crystal & symmetry & system & functional & surface formation energy [J m-2] \\
\hline
Hf$_{2}$PtN & Cmcm & (010) surface & r2SCAN meta-GGA & 1.88 \\